Calculated properties

When Sr$_5$Na$_2$Cl$_{12}$ [C2/m] is calculated with r2SCAN+rVV10, the enthalpy of formation is -2.71 eV per atom.

When PbTlLiCl$_4$ [P2$_1$/m] is calculated with r2SCAN+rVV10, the enthalpy of formation is -1.54 eV per atom.

When Ga$_3$AgCa [I4mm] is calculated with r²SCAN, the enthalpy of formation is -0.38 eV per atom.

We ran r2SCAN+U+rVV10 on Fe$_2$HgKI$_8$ [P$\bar{1}$] and found that its enthalpy of formation is -0.48 eV per atom.